Simulation summary

rock salt titanium nitride; GGA-PBEsol; single-crystal elastic constant C44 169.2 GPa; vs measured: C44 170 GPa (cubic)
Cr4CN3 (space group Pm-3m), at 7.5 GPa; GGA-PBEsol; single-crystal elastic constant C44 96.47 GPa; Poisson's ratio (Voigt–Reuss–Hill average) 0.314; speed of sound (longitudinal, polycrystalline) 8.791 km s⁻¹; polycrystalline shear wave velocity 4.577 km s⁻¹; Debye temperature from elastic wave velocities 760.1 K
NiTiGe half-Heusler; r2SCAN meta-GGA; single-crystal elastic constant C44 104.0 GPa
CrMo$_2$N$_3$ (space group #148); MACE-MPA-0 (machine-learned potential); single-crystal elastic constant C44 193.6 GPa; Poisson's ratio (Voigt–Reuss–Hill average) 0.293; speed of sound (longitudinal, polycrystalline) 8.894 km s⁻¹; polycrystalline shear wave velocity 4.809 km s⁻¹; Debye temperature from elastic wave velocities 755.8 K
B1 indium monoselenide; GGA-PBEsol; single-crystal elastic constant C44 13.05 GPa
GaScAs$_2$ (space group #166); PET-MAD-S 1.6 (machine-learned potential); single-crystal elastic constant C44 17.56 GPa; Poisson's ratio (Voigt–Reuss–Hill average) 0.377; speed of sound (longitudinal, polycrystalline) 4.659 km s⁻¹; polycrystalline shear wave velocity 2.068 km s⁻¹; Debye temperature from elastic wave velocities 256.7 K
Hf2SnSiO8 (space group I-4m2); MACE-MPA-0 (machine-learned potential); single-crystal elastic constant C44 28.40 GPa; Poisson's ratio (Voigt–Reuss–Hill average) 0.378; speed of sound (longitudinal, polycrystalline) 6.142 km s⁻¹; polycrystalline shear wave velocity 2.718 km s⁻¹; Debye temperature from elastic wave velocities 395.9 K
Heusler InCu$_2$Y (space group #225); GGA-PBEsol; single-crystal elastic constant C44 50.62 GPa; Poisson's ratio (Voigt–Reuss–Hill average) 0.308; speed of sound (longitudinal, polycrystalline) 4.446 km s⁻¹; polycrystalline shear wave velocity 2.339 km s⁻¹; Debye temperature from elastic wave velocities 300.1 K
LaScRu2O6 (space group R3); MACE-MPA-0 (machine-learned potential); single-crystal elastic constant C44 47.45 GPa; Poisson's ratio (Voigt–Reuss–Hill average) 0.395; speed of sound (longitudinal, polycrystalline) 5.405 km s⁻¹; polycrystalline shear wave velocity 2.250 km s⁻¹; Debye temperature from elastic wave velocities 327.7 K
Y$_2$La$_2$Si$_3$ (space group #187); PET-OMAD-S (machine-learned potential); single-crystal elastic constant C44 14.54 GPa; Poisson's ratio (Voigt–Reuss–Hill average) 0.401; speed of sound (longitudinal, polycrystalline) 4.035 km s⁻¹; polycrystalline shear wave velocity 1.639 km s⁻¹; Debye temperature from elastic wave velocities 176.8 K
GaIn$_2$Sb$_3$ (space group #156); PET-OMat-S (machine-learned potential); single-crystal elastic constant C44 16.51 GPa
MnPd3 (space group Pm-3m), on the lattice of MnNi3; GGA-PBE; single-crystal elastic constant C44 247.9 GPa; largest local spin magnetic moment μ$_{spin}$ 3.268 μB; vs measured: unstrained MnPd3 (long-period Cu3Au-type superlattice, I4/mmm): ordered moment 4.1 μB (powder, for Mn, neutron diffraction)
ZrMg$_2$SiO$_6$ (space group #146); rigid-ion Morse (force field); single-crystal elastic constant C44 52.18 GPa; Poisson's ratio (Voigt–Reuss–Hill average) 0.298; speed of sound (longitudinal, polycrystalline) 7.858 km s⁻¹; polycrystalline shear wave velocity 4.217 km s⁻¹; Debye temperature from elastic wave velocities 639.7 K
rock-salt LaSe (space group Fm-3m); r2SCAN meta-GGA; single-crystal elastic constant C44 18.09 GPa; Poisson's ratio (Voigt–Reuss–Hill average) 0.303; speed of sound (longitudinal, polycrystalline) 4.379 km s⁻¹; polycrystalline shear wave velocity 2.329 km s⁻¹; Debye temperature from elastic wave velocities 253.9 K; vs measured: Debye temperature 231 K (NaCl type, calorimetric, from specific heat at helium temperatures)
AlGa$_4$InN$_6$ (space group #156); PET-MAD-S 1.6 (machine-learned potential); single-crystal elastic constant C44 80.07 GPa
YZn3C2 (space group P6/mmm); PET-OMat-S (machine-learned potential); single-crystal elastic constant C44 23.73 GPa